Simulation summary

Q: What does r²SCAN with spin–orbit coupling give for BaGeS3 (P21/c)?
A: The VB spin splitting is 0.00 meV, the spin-splitting parameter α of the valence band is 0.00 eV Å, the conduction-band spin splitting Δ$_{c}$ is 0.00 meV and the spin-splitting coefficient α for conduction electrons is 0.00 eV Å.

Q: What does r²SCAN with spin–orbit coupling give for C$_{15}$H$_{16}$N$_{2}$O$_{4}$ (P$\bar{1}$)?
A: The VB spin splitting is 0.00 meV, the spin-splitting parameter α of the valence band is 0.00 eV Å, the conduction-band spin splitting Δ$_{c}$ is 0.00 meV and the spin-splitting coefficient α for conduction electrons is 0.00 eV Å.

Q: What does r²SCAN with spin–orbit coupling give for CsBr$_{2}$F (P4/mmm)?
A: The VB spin splitting is 0.00 meV, the spin-splitting parameter α of the valence band is 0.00 eV Å, the conduction-band spin splitting Δ$_{c}$ is 0.00 meV and the spin-splitting coefficient α for conduction electrons is 0.00 eV Å.

Q: What does r²SCAN with spin–orbit coupling give for Ba$_{6}$Bi$_{2}$Te$_{3}$O$_{18}$ (Immm)?
A: The VB spin splitting is 0.00 meV, the spin-splitting parameter α of the valence band is 0.00 eV Å, the conduction-band spin splitting Δ$_{c}$ is 0.00 meV and the spin-splitting coefficient α for conduction electrons is 0.00 eV Å.

Q: What does r²SCAN with spin–orbit coupling give for LuAg(CO$_{3}$)$_{2}$ (C2/c)?
A: The VB spin splitting is 0.00 meV, the spin-splitting parameter α of the valence band is 0.00 eV Å, the conduction-band spin splitting Δ$_{c}$ is 0.00 meV and the spin-splitting coefficient α for conduction electrons is 0.00 eV Å.

Q: What does r²SCAN with spin–orbit coupling give for Li4Y3SbSe8 (R-3m)?
A: The VB spin splitting is 0.00 meV, the spin-splitting parameter α of the valence band is 0.00 eV Å, the conduction-band spin splitting Δ$_{c}$ is 0.00 meV and the spin-splitting coefficient α for conduction electrons is 0.00 eV Å.

Q: What does r²SCAN with spin–orbit coupling give for BaMg(CO3)2 (R-3c)?
A: The VB spin splitting is 0.00 meV, the spin-splitting parameter α of the valence band is 0.00 eV Å, the conduction-band spin splitting Δ$_{c}$ is 0.00 meV and the spin-splitting coefficient α for conduction electrons is 0.00 eV Å.

Q: What does r²SCAN with spin–orbit coupling give for C$_{14}$H$_{16}$Ag$_{2}$F$_{6}$N$_{6}$O$_{8}$S$_{2}$ (C2/m)?
A: The VB spin splitting is 0.00 meV, the spin-splitting parameter α of the valence band is 0.00 eV Å, the conduction-band spin splitting Δ$_{c}$ is 0.00 meV and the spin-splitting coefficient α for conduction electrons is 0.00 eV Å.

Q: What does r²SCAN with spin–orbit coupling give for Na2LiGaAs2 (Cmce)?
A: The VB spin splitting is 0.00 meV, the spin-splitting parameter α of the valence band is 0.00 eV Å, the conduction-band spin splitting Δ$_{c}$ is 0.00 meV and the spin-splitting coefficient α for conduction electrons is 0.00 eV Å.

Q: What does r²SCAN with spin–orbit coupling give for K$_{3}$Bi$_{2}$(PO$_{4}$)$_{3}$ (C2/c)?
A: The VB spin splitting is 0.00 meV, the spin-splitting parameter α of the valence band is 0.00 eV Å, the conduction-band spin splitting Δ$_{c}$ is 0.00 meV and the spin-splitting coefficient α for conduction electrons is 0.00 eV Å.

Q: What does r²SCAN with spin–orbit coupling give for Cu$_{6}$Zn$_{3}$Sn$_{3}$Se$_{4}$S$_{8}$ (Cm)?
A: The VB spin splitting is 1 meV, the spin-splitting parameter α of the valence band is 0.18 eV Å, the conduction-band spin splitting Δ$_{c}$ is 13 meV and the spin-splitting coefficient α for conduction electrons is 0.78 eV Å.

Task: estimate the r²SCAN with spin–orbit coupling result for Li$_{2}$PdBr$_{6}$ (P$\bar{3}$1m).
Answer: VB spin splitting 0.00 meV, spin-splitting parameter α of the valence band 0.00 eV Å, conduction-band spin splitting Δ$_{c}$ 0.00 meV and spin-splitting coefficient α for conduction electrons 0.00 eV Å